r²SCAN gives Pd2Al (Pnma) a formation enthalpy of -0.83 eV atom⁻¹.

r²SCAN predicts that KAsTeO6 (P-31c) (ISPIN = 1) has a formation enthalpy of -1.43 eV atom⁻¹.

r²SCAN gives AgAlO2 (P63/mmc) a formation enthalpy of -2.18 eV atom⁻¹.

r²SCANh gives lithium orthoantimonate (P2/c) a formation enthalpy of -2.03 eV atom⁻¹.

r²SCAN predicts that Zr21S8 (zirconium sulfide) (I4/m) has a formation enthalpy of -1.02 eV atom⁻¹.

r²SCAN predicts that Sc3InO (scandium indium oxide) (Pm-3m) has a formation enthalpy of -1.61 eV atom⁻¹.

r²SCAN predicts that CaHf3N4 (calcium hafnium nitride) (C2/m) has a formation enthalpy of -1.86 eV atom⁻¹.

r²SCAN gives Zr5BSb3 (P63/mcm) a formation enthalpy of -0.89 eV atom⁻¹.

r²SCAN predicts that HoRuSi (Pnma) has a formation enthalpy of -0.91 eV atom⁻¹.

HSE06 gives Sc3SbO7 (Cmcm) a formation enthalpy of -2.95 eV atom⁻¹.

r²SCAN gives Ag2HgGeSe4 (I-42m) a formation enthalpy of -0.25 eV atom⁻¹.

HSE06 gives CeHf3O8 (cerium hafnium oxide) (P-1) a formation enthalpy of -3.54 eV atom⁻¹.

r²SCAN predicts that La2ZnO4 (lanthanum zinc oxide) (Pnma) has a formation enthalpy of -3.06 eV atom⁻¹.

r²SCAN predicts that LaCoSiN (P4/nmm) has a formation enthalpy of -1.12 eV atom⁻¹.

PBEsol gives Li2AuSn intermetallic (F-43m) a formation enthalpy of -0.55 eV atom⁻¹.

r²SCAN gives CaPrSi3 (calcium praseodymium silicide) (P21/m) a formation enthalpy of -0.57 eV atom⁻¹.

r²SCAN+rVV10 predicts that C6O2N4F6 (P21/c) has a formation enthalpy of -0.75 eV atom⁻¹.

PBE0 predicts that cubic lead(II) zirconate has a formation enthalpy of -2.50 eV atom⁻¹.

r²SCAN predicts that Sc4CSb2 (I4/mmm) has a formation enthalpy of -0.99 eV atom⁻¹.

HSEsol gives MgZnTe2 (magnesium zinc telluride) (P-4m2) a formation enthalpy of -0.78 eV atom⁻¹.

r²SCAN gives Fe2Co3Al intermetallic (P-3m1) a formation enthalpy of -0.34 eV atom⁻¹.

r²SCAN gives Pd4Ge (P-1) a formation enthalpy of -0.34 eV atom⁻¹.

r²SCAN gives LaMg4Ni (Pmma) a formation enthalpy of -0.14 eV atom⁻¹.

r²SCAN gives PdAsSe (P213) a formation enthalpy of -0.39 eV atom⁻¹.

r²SCAN gives BaCuO2 (P4/mmm) a formation enthalpy of -1.80 eV atom⁻¹.

r²SCAN predicts that Pd3Cu13 intermetallic (P4/mmm) has a formation enthalpy of -0.07 eV atom⁻¹.

r²SCAN+U predicts that HgCr2O4 (Fd-3m) has a formation enthalpy of -1.82 eV atom⁻¹.

r²SCAN gives åkermanite (dicalcium magnesium disilicate) a formation enthalpy of -3.22 eV atom⁻¹. As measured, it has a formation enthalpy of -3865.6 kJ/mol (akermanite, 298 K, calorimetry).

r²SCAN predicts that BaPd5Ge3 (Cmcm) has a formation enthalpy of -0.65 eV atom⁻¹.

r²SCAN+rVV10 gives Sr3Ga3Al intermetallic (Imm2) a formation enthalpy of -0.47 eV atom⁻¹.

r²SCAN predicts that WZ indium monophosphide has a formation enthalpy of -0.37 eV atom⁻¹. Measurements on InP (sphalerite, F-43m) find a formation enthalpy of -22 kcal/mol (298 K).

r²SCAN+U+rVV10 gives magnesium monoxide a formation enthalpy of -3.05 eV atom⁻¹. In the lab, MgO (Fm-3m) shows a formation enthalpy of -601.6 kJ/mol (298 K, microcrystal).